Simulation summary

* β-Si3N4(0001) with 6.0 NH2 and 6.0 NH per nm², reaction N-SiH2(NEt2)* + H → N-SiH(NEt2)* + H2 (hydrogen abstraction by a radical; following N-H* + SiH2(NEt2)2 → N-SiH2(NEt2)* + HNEt2; the grafted Si is bonded to one NH of the surface), 1.50 nm² cell: rev-vdW-DF2//r²SCAN+rVV10 (remark: not checked against measurements) reaction energy (from the separated reactants to the separated products) -0.83 eV, reaction energy (from the separated reactants to the adsorbed products, before desorption) -0.91 eV, desorption energy of the gaseous product 0.07 eV
* binding of the C4H4NO2⁻ anion to [Zn(H2O)6]²⁺ yielding [Zn(C4H4NO2)(H2O)5]⁺ + H2O in water, ligand, in any protonation state: succinimidate: r²SCAN-D4/SMD//B3LYP-D4 with 12 explicit outer waters (remark: the same calculation in ωB97M-V/SMD missed its lab check; the method's mean absolute error on like measurements is 1.9 log units; a structure keeps a stray imaginary mode) log10 of the binding constant at 25 °C 4.9
* oxygen vacancy near the a-Al2O3/a-InGa3Zn2O8 interface, 2.6 Å into the amorphous InGa3Zn2O8 from interface 1, total charge 0, reaction: the O vacancy + H2 → 2 H on its cations: r²SCAN + transition-state theory with a kT/h prefactor (remark: one path at one site in one model; not checked against measurements) log10 of the zero-point-corrected forward rate per second (at 125 °C) 0.9, log10 of the zero-point-corrected forward rate per second (at 400 °C) 6.1, log10 of the zero-point-corrected reverse rate per second (at 125 °C) -0.5, log10 of the zero-point-corrected reverse rate per second (at 400 °C) 5.2
* the gas-phase abstraction TiF4 + H → TiF3 + HF: PW6B95-D3(BJ)//ωB97X-D3(BJ) (remark: the same calculation in ωB97M-V missed its lab check on activation energies) activation enthalpy at 298 K (from separated reactants, doublet path) 73.8 kJ/mol